Calculated properties

| Compound | Space group | System | Functional | Remark | ΔE_sub [eV] |
|---|---|---|---|---|---|
| SnGe2SiO8 | C2/m | Ga_Sn defect, site fraction 1/4 | SCAN | doubtful: it includes the strain energy of another functional's geometry | 0.91 |